First-principles data

## SiH<sub>3</sub>N(CH<sub>3</sub>)<sub>2</sub> on a ScSi(010) surface terminated by both Sc and Si atoms (indexed with c < a < b)
r2SCAN+rVV10//rev-vdW-DF2 results
remark: the same calculation in rev-vdW-DF2 missed its lab check on binding energies; some starts fell apart, so it may be short-lived
adsorption Gibbs free energy ΔG<sub>ads</sub>(T, p) at T = 200 °C and p = 10 Pa, harmonic approximation: -0.44 eV
adsorption Gibbs free energy ΔG<sub>ads</sub>(T, p) at T = 300 °C and p = 10 Pa, harmonic approximation: -0.15 eV
adsorption Gibbs free energy ΔG<sub>ads</sub>(T, p) at T = 400 °C and p = 10 Pa, harmonic approximation: 0.14 eV

## cubic carbon (C) (Fd-3m), Be<sub>C</sub>–S<sub>C</sub>, charge 0, atom: S with 3 C at 1.70 to 1.71 Å and 1 Be at 1.76 Å, part of the defect
HSE06 ΔSCF on r2SCAN geometries results
remark: such values missed their lab check, which had only other elements; one k-point can split like atoms by about 0.3 eV
S 2p BE shift referenced to the sulfur-on-carbon defect with charge +2: -3.71 eV

## threefold-coordinated Ge with a dangling bond, bonded to two Ge and one Si, near the interface of SiO<sub>2</sub> on strain-relaxed Si<sub>0.25</sub>Ge<sub>0.75</sub>(001), 0.5 Å into the Si0.25Ge0.75 from interface 2, total charge 0, reaction: Ge-H + HF → Ge-F + H2
r2SCAN results
remark: one path at one site in one model; not checked against measurements
E<sub>IS</sub> − [E(neutral passivated site) + E(HF, gas)]: -0.18 eV
energy of the activated complex (ref. charge-neutral passivated site alone and free HF): 1.40 eV
reaction energy for infinitely separated reactants and products: -0.33 eV

## non-crystalline In–Ga–Zn oxide with [In]:[Ga]:[Zn] = 5:1:3, O atom (bonded to 1 In, 1 Ga and 2 Zn; 3.17 Å from the defect) at an O vacancy (charge 0; the missing O was bonded to 2 In and 2 Zn; nearest metals Zn at 1.6 Å, Zn at 1.7 Å, In at 2.0 Å, In at 2.3 Å and Ga at 3.3 Å)
r2SCAN results
remark: not checked against measurements; a learned potential made the glass; the structure isn't a minimum in HSE06; with the core hole its sign may differ
O 1s binding energy shift in the initial-state approximation, relative to the O mean in the pristine film: 0.77 eV
O 1s BE shift (initial state only, same atom, defective minus pristine): -0.06 eV

## amorphous InZnO_x (In/Zn = 2/1), In atom (bonded to 6 O; 3.79 Å from the defect) at an O vacancy holding one H (charge -1; as H on metal; the missing O was bonded to 3 In; nearest metals In at 1.8 Å, In at 2.1 Å, In at 2.7 Å, In at 3.5 Å and In at 3.6 Å)
r2SCAN results
remark: not checked against measurements; a learned potential made the glass; it may ionize in a larger cell; metals trap two of the electrons, and in HSE06 such forms are almost never as stable as charge +1; without the cell's charged background, about 0.2 eV higher per unit of positive charge; with the core hole its sign may differ
In 1s binding energy shift in the initial-state approximation, relative to the In mean in the pristine film: 0.11 eV
In 1s BE shift (initial state only, same atom, defective minus pristine): -0.04 eV

## Cl on O's site in amorphous In-Ga-Zn oxide (In:Ga:Zn = 3:2:1)
HSE06 (relaxed in HSE06) results
remark: a learned potential made the glass; not checked against measurements; some of the neutral vacancies are shallow in r2SCAN, and may ionise in a larger cell
standard deviation over sites of the Fermi level, counted upwards from the conduction band minimum, at which the ion takes two electrons and parts into a neutral O vacancy and a distant ion (charge +1): 0.30 eV

## non-crystalline In–Ga–Zn oxide with [In]:[Ga]:[Zn] = 10:1:1, O atom (bonded to 2 In and 1 Ga at 1.87 to 2.02 Å), defect-free, melt-quenched sample 5
LAK on r2SCAN geometries results
remark: such values missed their lab check; a learned potential made the glass
C_Q (e²qQ/h) of ¹⁷O: 4.67 MHz

## single oxygen vacancy with an added NH unit near the amorphous Al<sub>2</sub>O<sub>3</sub>/amorphous In<sub>3</sub>GaZn<sub>2</sub>O<sub>8</sub> heterointerface, 0.4 Å into the a-In<sub>3</sub>GaZn<sub>2</sub>O<sub>8</sub> from interface 1
HSE06 results
remark: one site in one model; the glass itself may hold the carrier; the passivant doesn't stay bonded at the defect; includes a wider rearrangement of the stack; an unsure charge correction; this method missed its lab check
+6/+3 trap level above the valence band edge of amorphous In<sub>3</sub>GaZn<sub>2</sub>O<sub>8</sub>: 1.29 eV

## the aqueous cleavage of the Si-N bond of Si(NH2)3-NH2 (a cluster model of silicon nitride) by acid hydrolysis with H3O⁺, 6 further explicit waters, etchant at 1 mol/L, associative path
ωB97M-V/C-PCM//B3LYP-D4 results
remark: this method missed its lab check
Gibbs free energy of the reactant complex relative to the separated reactants at 25 °C: -25.8 kJ mol⁻¹
Gibbs energy of activation Δ‡G for TS1 measured from the isolated reactants (formation of the Si-O bond, 25 °C): -1.5 kJ mol⁻¹
G(first intermediate, adduct) − G(separated reactants) at 25 °C: -23.0 kJ mol⁻¹
ΔG(IM2) relative to isolated reactants (adduct, T = 25 °C): -7.5 kJ mol⁻¹
Gibbs free energy of the third intermediate (adduct) relative to the separated reactants at 25 °C: -84.4 kJ mol⁻¹
ΔG(TS4) vs. separated reactants (Si–N cleavage, 25 °C): -57.3 kJ mol⁻¹

## orthorhombic nickel monosilicide (NiSi) (Pnma), Ni–Si vacancy pair
r2SCAN results
remark: not checked against measurements; the path runs obliquely to this direction
a-axis migration volume: 1.0 Å3
attempt frequency for hops along the a axis (Vineyard theory): 14 THz
imaginary mode frequency at the transition state (absolute value), hop along a: 2.5 THz

## bare (111) face of Cu, one impact of a neutral 25 eV Cl atom, normally incident on a substrate at 0 K, aimed 0.1 Å off the outermost copper atom, along a line 0.10 Å from top-layer copper and 1.36 Å from copper 2.1 Å beneath the top, depths from the outermost substrate atom, negative on the vacuum side
r2SCAN molecular dynamics results
remark: one trajectory, not a mean
projectile kinetic energy at 0.7 fs: 26.70 eV
projectile kinetic energy at 5.9 fs: 27.63 eV
projectile kinetic energy at 11 fs: 27.86 eV
projectile kinetic energy at 16.5 fs: 14.89 eV
projectile kinetic energy at 18.7 fs: 3.72 eV
projectile kinetic energy at 32.6 fs: 3.49 eV

## bare Pd(111), ordered monolayer of the phosphonic acid C8H19O3P (R-PO(OH)2 → RPO3H* + ½ H2, R = octyl), 5.09 molecules per nm², 1 per cell
rev-vdW-DF2 results
remark: this kind of calculation missed its lab check; r2SCAN+rVV10's magnetism here may be an artefact
adlayer thickness from the outermost atom of the uncoated surface to that of the adsorbates, disregarding hydrogen: 11.8 Å